Computed values

crystal	case	theory	remark	result
single H-for-Ru substitution in the uppermost atomic plane of Ru(10$\bar{1}$0)	H against the vacancy wall, formation of the vacancy counted	rev-vdW-DF2	this method missed its lab check on pure metals; metastable, as the impurity lies lower away from the site	substitutional energy of H in place of Ru (H from ½ H$_2$ gas, Ru to bulk Ru) 0.57 eV; E$_{seg}$ (vs. equivalent site 4.6 Å deep, negative when this site is preferred) -1.99 eV
substitutional Pd replacing one Ti atom at a depth of 4.2 Å beneath the TiN(100) surface	-	rev-vdW-DF2	this method missed its lab check on pure metals	substitution energy E$_{sub}$ (Pd on the Ti site, elemental solid reference states) 6.30 eV
substitutional Sc on the Si site 4.5 Å below the Mo/Si-terminated (110) surface of tetragonal MoSi$_2$	-	BEEF-vdW on rescaled rev-vdW-DF2 geometries	the same calculation in rev-vdW-DF2 missed its lab check on pure metals	substitution energy E$_{sub}$ (Sc on the Si site, elemental solid reference states) 1.18 eV
single As-for-Si substitution 3.8 Å under the mixed Co–Si termination of CoSi$_2$(110)	-	BEEF-vdW on rescaled rev-vdW-DF2 geometries	the same calculation in rev-vdW-DF2 missed its lab check on pure metals	ΔE for host + AsH$_3$(g) → host with As in place of one Si + 3/2 H$_2$(g) + Si(s) 0.13 eV
substitutional Pd at the Si site 2.6 Å below the Si-terminated (011) surface of MnP-type RhSi	b < a < c setting	BEEF-vdW on rescaled rev-vdW-DF2 geometries	the same calculation in rev-vdW-DF2 missed its lab check on pure metals	substitution energy E$_{sub}$ (Pd on the Si site, elemental solid reference states) 2.74 eV; E$_{seg}$ (vs. equivalent site 4.2 Å deep, negative when this site is preferred) -0.16 eV
substitutional Mg on a top-layer Si site of the Si/Ti-terminated C54 TiSi$_2$(131) surface	shortest axis a, longest axis c, magnesium relaxes out of the lattice site	RPBE on rescaled rev-vdW-DF2 geometries	the same calculation in rev-vdW-DF2 missed its lab check on pure metals	substitution energy E$_{sub}$ (Mg on the Si site, elemental solid reference states) 0.72 eV; E$_{seg}$ (vs. equivalent site 4.6 Å deep, negative when this site is preferred) -0.82 eV
Ge atom occupying an Zr site in amorphous Ni$_{50}$Zr$_{50}$	mean value over the sites sampled	RPBE on r2SCAN geometries	not checked against measurements; a learned potential made the glass; only 2 sites gave a value	E$_{sub}$ (vs. bulk Ge and bulk Zr) -0.53 eV
Zr filling a single Ni vacancy 0.7 Å beneath the δ-Ni$_2$Si(100) surface with Ni termination	b < a < c setting	rev-vdW-DF2	this method missed its lab check on pure metals; the clean slab may be magnetic	Zr-on-Ni substitutional formation energy E$_{form}$ with chemical potentials from the elemental solids (Ni ferromagnetic) 0.41 eV